Simulation summary

Formula  Space group  Method  Number of electrons in occupied 5f states per Pu atom  Pu 5f-band center vs. VBM (occupied states) [eV]  Number of electrons in occupied 2p states per O atom  O 2p-band center vs. VBM (occupied states) [eV]  Number of electrons in occupied 2p states per F atom  F 2p-band center vs. VBM (occupied states) [eV]
PuTl2O2F4  C2/m, #12  r2SCAN+U  4.7  -1.72  4.2  -2.72  5.5  -2.42